Calculated properties

compound; symmetry; system; theory; density of states within about 0.4 eV of the Fermi level [states/eV per atom]
Mg2ScCu; P4mm, #99; -; vdW-DF-cx; 0.640
La3YNi8; Cm, #8; -; HSE12s; 0.406
YScPt4Al2; P-6m2, #187; point defect Sn_Al, 1 in 8; r2SCAN+rVV10; 0.475
zirconium monosulfide; P4/nmm, #129; -; r2SCAN+SOC; 0.592